Computed values

crystal  case  theory  remark  ⁷¹Ga quadrupolar coupling constant C_Q [MHz]
amorphous InGaZnO4 (cooled at 270 K/ps)  Ga atom (bonded to 4 O; 3.65 Å from the defect) at interstitial H (charge +1; as a hydroxyl; nearest metals Ga at 2.4 Å, Zn at 2.5 Å, Zn at 2.6 Å, In at 2.9 Å and Zn at 2.9 Å)  HSE06 on r2SCAN geometries  such values missed their lab check; a learned potential made the glass; includes a lasting rearrangement of the glass  23.0